DFT results

When FeAlSb [P3m1] is calculated with r2SCAN+rVV10, the E_form is -0.1 eV atom⁻¹. When CdFe2Te4 [I-4] is calculated with HSE06, the calculated smallest direct gap is 1.51 eV and the calculated E_gap with SO coupling is 1.24 eV.